DFT results

## Ga2Al2InAs5 in #44
GGA-PBEsol results
volume per atom: 23.7 Å^3/atom